Simulation summary

When the reaction SiH3CH3(g) → SiH3* + CH3* (dissociative adsorption) at two neighbouring top atoms (bare Si and bare Si) on H-terminated Si(111) except at the reaction site (lateral cell area of 1.15 nm²) is calculated with rev-vdW-DF2//r²SCAN+rVV10 (remark: not checked against measurements), the energy of adsorption before reaction, with negative values for bound states is -0.52 eV and the energy change on going from the separated reactants to the product is -2.58 eV. We ran r²SCAN+rVV10 on the etch step (*O)3Si(CF3) + HF(g) → (*O)2SiF(CF3) + *OH (HF breaking the Si-O back bond) on hydroxylated (101) face of α-cristobalite (SiO2) bearing 4.9 Q³ silanols per nm² (1.63 nm² slab model) (remark: not checked against measurements) and found that its energy change on adsorption of the intact reactant (negative if bound) is -0.54 eV, its E_rxn (product minus isolated reactants) is -0.41 eV and its reaction energy at the most favourable site found (product relative to separated reactants) is -0.48 eV.